Calculated properties

cubic intermetallic Ti2CrCo (110) (Fm-3m), d_slab = 6.3 Å by GGA-PBEsol => net spin moment 0.44 μB/atom